DFT results

r2SCAN meta-GGA gives Cd on Al's site at the P core of the 30° Shockley partial in AlP [F-43m] (Burgers vector 1/6⟨112⟩, line along ⟨110⟩, glide plane (111), core structure: glide set, with its core atoms paired along the line, one defect per 15.5 Å of line) (remark: not checked against measurements) a charge transition level ε(0/-1) in the bulk, relative to the VBM of 0.22 eV.